DFT results

Task: estimate the SOGGA result for a (100) thin film of RhAs (thickness ≈ 11 Å, P substituted for the outermost As).
Answer: work function 5.15 eV

Q: What does r²SCAN+rVV10 give for the (110) surface plane of Mg<sub>2</sub>AuSn (space group No. 123) (t<sub>film</sub> = 11.5 Å)?
A: The work function is 4.08 eV.

Q: What does r²SCAN give for the (100) surface plane of Sr<sub>2</sub>CuFeO<sub>3</sub>S (space group No. 129) (t<sub>film</sub> = 9.6 Å)?
A: The work function is 3.27 eV.

Task: estimate the r²SCAN result for iodine at the selenium position (ISe) in a sheet of ZrSeTe (substituted fraction x = 1/12) (remark: doubtful).
Answer: work function 4.74 eV

Task: estimate the PBEsol result for the (100) surface of YZrBi (space group P4/nmm) (6.5 Å film).
Answer: work function 3.67 eV

Q: What does PBEsol give for the (010) surface plane of B<sub>3</sub>PAsSb (space group No. 8) (t<sub>film</sub> = 5.1 Å)?
A: The work function is 5.33 eV.

Q: What does r²SCAN give for a two-dimensional crystal of Nb<sub>2</sub>WS<sub>4</sub>Se<sub>2</sub> (space group No. 8) (number of layers: 1) (remark: doubtful)?
A: The work function is 6.06 eV.

Task: estimate the LDA result for a (010) thin film of CrIrNi (ca. 8 Å thick, in the ordered crystal's own setting, outermost Cr sites occupied by W).
Answer: work function 5.31 eV

Task: estimate the r²SCAN result for the (100) surface plane of CrP<sub>2</sub> (space group No. 12) (t<sub>film</sub> = 3.5 Å).
Answer: work function 4.77 eV

Task: estimate the PBEsol result for silicon at the indium position (SiIn) (site 3 of 6) in a sheet of In<sub>6</sub>Ga<sub>2</sub>TeSe<sub>7</sub> (substituted fraction x = 1/12) (remark: doubtful).
Answer: work function 3.87 eV

Task: estimate the r²SCAN result for the (110) surface plane of Mg<sub>3</sub>IrAu<sub>2</sub> (space group No. 123) (t<sub>film</sub> = 8.8 Å).
Answer: work function 4.22 eV

Q: What does r²SCAN+rVV10 give for the (010) surface plane of PdNiSn<sub>4</sub> (space group No. 14) (t<sub>film</sub> = 10.4 Å) (remark: doubtful: the cells may differ in a second way, such as a distortion that only some of them made, so their differences needn't come from the stated change)?
A: The work function is 4.39 eV.

Task: estimate the TM result for the (100) surface plane of Cr<sub>4</sub>Fe (space group No. 12) (t<sub>film</sub> = 11.5 Å).
Answer: work function 4.37 eV

Task: estimate the vdW-DF-cx result for a (110) film of ZrRhCuIn (about 9 Å thick, with Au for the outermost Cu).
Answer: work function 4.24 eV

Task: estimate the HSE06 result for the (110) surface plane of Fe<sub>3</sub>AlSi<sub>2</sub> (space group No. 123) (t<sub>film</sub> = 3.9 Å).
Answer: work function 4.45 eV

Task: estimate the r²SCAN result for the (001) surface plane of In<sub>5</sub>Sn<sub>2</sub> (space group No. 12) (t<sub>film</sub> = 7.4 Å).
Answer: work function 4.15 eV

Task: estimate the r²SCAN result for the (11-20) surface plane of MgRh<sub>3</sub>In<sub>2</sub> (space group No. 164) (t<sub>film</sub> = 8.9 Å).
Answer: work function 4.42 eV

Q: What does PBEsol give for a (0001) thin film of Fe<sub>7</sub>Ni<sub>2</sub> (film thickness ~7 Å, {111}-oriented with respect to the parent cubic axes)?
A: The work function is 4.14 eV.

Task: estimate the r²SCAN+rVV10 result for the (110) surface plane of ZrCuGa (space group No. 216) (t<sub>film</sub> = 10.5 Å).
Answer: work function 4.07 eV

Q: What does PBEsol give for the (110) surface plane of ErTl (space group No. 221) (t<sub>film</sub> = 5.3 Å)?
A: The work function is 3.39 eV.

Q: What does r²SCAN give for the (0001) surface plane of rhombohedral Ni<sub>3</sub>S<sub>2</sub> (t<sub>film</sub> = 9.3 Å)?
A: The work function is 5.36 eV.

Q: What does rev-vdW-DF2 give for a (101) film of YNi2Cu4 (about 8 Å thick (on the ordered crystal's own axes))?
A: The work function is 4.83 eV.

Q: What does r²SCAN+SOC give for the (110) surface of Nb2W6Mo3 (space group C2/m) (8.8 Å film)?
A: The work function is 4.37 eV.

Task: estimate the WC result for a (110) film of TiRu2Si (about 15 Å thick, with Pb for the outermost Si).
Answer: work function 3.94 eV

Q: What does BLYP give for the (110) surface plane of La<sub>8</sub>PtAu<sub>2</sub> (space group No. 12) (t<sub>film</sub> = 15.0 Å)?
A: The work function is 1.53 eV.

Q: What does r²SCAN give for a (101) thin film of YAuBi<sub>2</sub> (approximately 8 Å in thickness, {112}-oriented in the parent tetragonal frame, phosphorus in place of the outermost bismuth)?
A: The work function is 4.18 eV.

Task: estimate the r²SCAN+SOC result for the (001) surface plane of V<sub>2</sub>Ru<sub>2</sub>Ga (space group No. 63) (t<sub>film</sub> = 8.3 Å).
Answer: work function 4.81 eV

Task: estimate the PBEsol result for the (110) surface plane of Hf<sub>5</sub>In (space group No. 123) (t<sub>film</sub> = 4.4 Å).
Answer: work function 4.14 eV

Task: estimate the HSE06 result for the (110) surface of Ti5Pd3 (space group P4/mmm) (4.1 Å film).
Answer: work function 3.72 eV

Q: What does HSE06 give for the (110) surface plane of VCr<sub>8</sub> (space group No. 139) (t<sub>film</sub> = 12.0 Å)?
A: The work function is 4.83 eV.

Task: estimate the r²SCAN result for the (10-11) surface plane of Y<sub>3</sub>Pd<sub>3</sub>Ag<sub>2</sub> (space group No. 193) (t<sub>film</sub> = 4.4 Å).
Answer: work function 3.02 eV

Q: What does r²SCAN give for the (100) surface plane of LaAu<sub>3</sub>Al<sub>3</sub> (space group No. 59) (t<sub>film</sub> = 8.8 Å)?
A: The work function is 4.06 eV.